Compound, Case, Functional, Remark, Result
"Cl-adatom-covered C49-TiSi2(021) (Si-terminated, axes a < c < b)", slab cell with a surface area of 1.36 nm², RPBE//rev-vdW-DF2, "not checked against measurements; the surface itself rearranges; at best metastable in rev-vdW-DF2; may be far too high, as forms that rebuild the surface were set aside", mean energy of formation per adsorbate from Cl2(g) at 11.1 per nm² -1.43 eV
adlayer of MoCp on Si-terminated tetragonal MoSi2(112), slab cell with a surface area of 1.24 nm², r2SCAN+rVV10//rev-vdW-DF2, not checked against measurements, "mean formation energy per adsorbate at 0.8 per nm², against Mo(s), CH4(g) and H2(g) 3.82 eV; mean formation energy per adsorbate at 1.6 per nm², against Mo(s), CH4(g) and H2(g) 3.84 eV; mean formation energy per adsorbate at 2.4 per nm², against Mo(s), CH4(g) and H2(g) 3.95 eV; mean formation energy per adsorbate at 3.2 per nm², against Mo(s), CH4(g) and H2(g) 4.00 eV; mean formation energy per adsorbate at 4.0 per nm², against Mo(s), CH4(g) and H2(g) 4.67 eV"